compound, space group, system, functional, remark, result
In5SbAlN7, R3m, -, PET-OMAD-S (machine-learned potential), -, enthalpy of formation 0.10 eV atom⁻¹
MnFe5Ga6, Immm, -, DFT (PBEsol), not the ground state, atomic volume 12.2 Å³/atom
V5Ge, Cmmm, +0.75% biaxial strain in the (100) plane, DFT (PBEsol), -, electronic density of states near the Fermi level (within about 0.2 eV) 0.938 states/eV per atom; total energy per atom referenced to zero strain 1.203 meV/atom; average in-plane stress (σ_xx + σ_yy)/2 (tensile > 0) 1.910 GPa
MgPdAu6, I4/mmm, -, TPSS, -, enthalpy of formation -0.25 eV atom⁻¹